PBEsol gives interstitial O at the Σ5 (310)[001] symmetric tilt grain boundary in fcc Cu (one O atom per 0.20 nm² of boundary, pulled along its normal at 0 K with the lateral lattice held, 40-site bicrystal 3.6 Å across at its narrowest with boundaries 12 Å apart, strain counted from the clean bicrystal's length, tension positive) a normal stress σ at a strain of 0% of -7.1 GPa, a normal stress σ at a strain of 3% of -0.7 GPa, a normal stress σ at a strain of 6% of 4.7 GPa, a normal stress σ at a strain of 9% of 8.8 GPa, a normal stress σ at a strain of 12% of 11.3 GPa and a normal stress σ at a strain of 15% of 13.3 GPa.